Simulation summary

DFT-LDA run on SrRh2Al2 (P4/nmm), (100) surface, 6.5 Å film (remark: doubtful: it includes the strain energy of another functional's geometry) finished: E_surf = 1.60 J/m²
HSE12 run on orthorhombic Hf3CuC (Cmcm, no. 63), (110) surface, 6.3 Å thin film (remark: doubtful: it includes the strain energy of another functional's geometry) finished: E_surf = 2.44 J/m²